{"compound": "Hf₃Lu₄O₁₂", "space_group": "No. 2", "method": "r²SCAN", "calculated electronic band gap [eV]": 4.90}
{"compound": "BiTeI", "space_group": "P3m1", "method": "HSE06", "calculated electronic band gap [eV]": 1.70, "experiment": "optical gap 0.46 eV (light polarised E parallel to c, possibly direct transition)"}